First-principles data

1. monoclinic HfO2 (P21/c), Si on Hf's site next to interstitial Cu, charge 0, spin 1/2, about C1 symmetry, nucleus: Cu with 5 O at 2.02 to 2.23 Å, 1 Si at 2.16 Å and 2 Hf at 2.71 to 2.81 Å, part of the defect and with the most spin: PBEsol on HSE06 geometries (remark: not checked against measurements) quadrupole coupling eQVzz/h of ⁶³Cu -44.7 MHz